DFT results

formula, space group, case, functional, computed photon energy of the first bright exciton (counted from G0W0's gap) [eV]
Sr₃Ca₃P₂Cl₆, "I2₁3, #199", gap: G0W0, "the Bethe-Salpeter equation (on r2SCAN's bands, from G0W0's gap)", 3.34
GaSnO(BO₃), "Pnma, #62", gap: G0W0, "the Bethe-Salpeter equation (on r2SCAN's bands, from G0W0's gap)", 4.45
As₈O₁₃, "R3m, #160", gap: G0W0, "the Bethe-Salpeter equation (on r2SCAN's bands, from G0W0's gap)", 5.10
Rb₂SiAs₂F₁₂, "R3̄, #148", gap: G0W0, "the Bethe-Salpeter equation (on r2SCAN's bands, from G0W0's gap)", 7.90
arsenolite (As₄O₆), "Fd3̄m, #227", gap: G0W0, "the Bethe-Salpeter equation (on r2SCAN's bands, from G0W0's gap)", 5.52
Ruddlesden–Popper Sr₃Ti₂O₇, -, gap: G0W0, "the Bethe-Salpeter equation (on r2SCAN's bands, from G0W0's gap)", 3.87